First-principles data

Q: What does r2SCAN+rVV10 give for non-polar orthorhombic (Pbcn) HfO2 with S on 3.12% of the anion sites (stress-free, Hf32O62S2 cell) (remark: not checked against measurements)?
A: The calculated electronic band gap (counting any defect levels) is 3.90 eV.

Q: What does LDA give for the tetragonal polymorph of ZrO2 (P42/nmc) with tin replacing 6.25% of the host cations (clamped to the polar phase's (111) plane at 0% biaxial strain, in its own lowest orientation, one quasi-random Zr30Sn2O64 cell) (remark: not checked against measurements)?
A: The calculated electronic band gap (counting any defect levels) is 4.00 eV.

Task: estimate the HSE06 result for polar orthorhombic (Pca21) ZrO2 with Al on 6.25% of the cation sites and compensating vacancies on 1.56% of the O sites, with the dopants filling adjacent cation planes in turn, normal to the polar phase's c axis (stress-free, Zr30Al2O63 cell) (remark: not checked against measurements).
Answer: calculated electronic band gap (counting any defect levels) 5.51 eV

Q: What does r2SCAN+rVV10 give for B1-phase AlN with Li occupying 8.33% and Ti occupying 16.7% of cation sites (stress-free, one quasi-random Al36Ti8Li4N48 cell) (remark: the same calculation in HSE06 missed its lab check)?
A: The calculated electronic band gap (counting any defect levels) is 1.18 eV.

Q: What does LDA give for layered hexagonal AlN co-doped with 8.33 cat% Be and 8.33 cat% Zr, held flat (stress-free, one quasi-random Al40Be4Zr4N48 cell) (remark: the same calculation in HSE06 missed its lab check)?
A: The calculated electronic band gap (counting any defect levels) is 1.85 eV.

Q: What does HSE06 on r2SCAN+rVV10 geometries give for polar orthorhombic (Pca21) Hf0.5Zr0.5O2 with Ba on 3.12% of the cation sites and compensating vacancies on 1.56% of the O sites (clamped to the polar phase's (001) plane at +3% biaxial strain, in its own lowest orientation, one quasi-random Zr16Hf15BaO63 cell) (remark: not checked against measurements)?
A: The calculated electronic band gap (counting any defect levels) is 5.41 eV.

Task: estimate the HSE06 on r2SCAN+rVV10 geometries result for rock salt Al0.75Sc0.25N with Zn on 4.17% of the cation sites and Si on 4.17% of the cation sites (stress-free, one quasi-random Al32Sc12Si2Zn2N48 cell) (remark: this method missed its lab check).
Answer: calculated electronic band gap (counting any defect levels) 2.90 eV

Q: What does r2SCAN+rVV10 give for layered hexagonal Zn0.67Mg0.33O, held flat, with Sc substituted on 8.33% of cation sites and 4.17% of cation sites left vacant for charge compensation (stress-free, one quasi-random Zn26Mg16Sc4O48 cell) (remark: the same calculation in HSE06 missed its lab check)?
A: The calculated electronic band gap (counting any defect levels) is 2.23 eV.

Q: What does r2SCAN+rVV10 give for B1-phase AlN with Mg occupying 8.33% and Sn occupying 8.33% of cation sites (stress-free, one quasi-random Al40Mg4Sn4N48 cell) (remark: the same calculation in HSE06 missed its lab check)?
A: The calculated electronic band gap (counting any defect levels) is 3.99 eV.

Q: What does HSE06 on r2SCAN+rVV10 geometries give for wurtzite GaN with 16.7% Zn and 16.7% Zr on the cation sublattice ((0001) film at 0% biaxial strain, one quasi-random Ga32Zn8Zr8N48 cell, uniform polarization reversal through the layered hexagonal structure)?
A: The calculated electronic band gap (at the transition state) is 2.61 eV.

Q: What does HSE06 on r2SCAN+rVV10 geometries give for cubic zinc-blende AlN with 2.08% of the cations substituted by Li and 4.17% by Ti (stress-free, one quasi-random Al45Ti2LiN48 cell) (remark: this method missed its lab check)?
A: The calculated electronic band gap (counting any defect levels) is 2.71 eV.

Task: estimate the HSE06 on r2SCAN+rVV10 geometries result for CdI2-type bilayer PbCl2, parallel layers, stacking AbC BcA (sites lettered from the bottom, anions in capitals) (remark: not checked against measurements).
Answer: calculated electronic band gap 4.03 eV

Q: What does rev-vdW-DF2 with spin-orbit coupling give for an AbbA BcA ZrSSe/GaSe bilayer, ZrSSe on top with its Se plane facing GaSe, then Zr, then S (sites lettered from the bottom, anions in capitals, strained to a common lattice) (remark: not checked against measurements)?
A: The calculated electronic band gap is 0.57 eV.

Q: What does HSE06 on r2SCAN+rVV10 geometries give for cubic zinc-blende GaN with 25% of the cations substituted by Be and 25% by Hf (stress-free, one quasi-random Ga24Be12Hf12N48 cell) (remark: this method missed its lab check)?
A: The calculated electronic band gap (counting any defect levels) is 3.11 eV.

Task: estimate the HSE06 on r2SCAN+rVV10 geometries result for a 4-layer GaS stack with AbbA BaaB AbbA BaaB stacking (sites lettered from the bottom, anions in capitals) (remark: not checked against measurements).
Answer: calculated electronic band gap 2.53 eV

Task: estimate the HSE06 result for wurtzite-type ZnO containing Ce at 2.08% of cation sites and charge-balancing cation vacancies at 2.08% of cation sites (stress-free, one quasi-random Zn46CeO48 cell) (remark: this method missed its lab check).
Answer: calculated electronic band gap (counting any defect levels) 2.51 eV